Simulation summary

Within r²SCAN, Hf7 Mg16 O32 Tc1 [C2/m, monoclinic] (remark: the magnetic order is undecided) is found to have a largest atomic magnetic moment of 1.78 μ_B, a magnetic polarization J of 0.05 T and an energy by which FM order is favored over the best competing order of 0.0 meV per magnetic atom.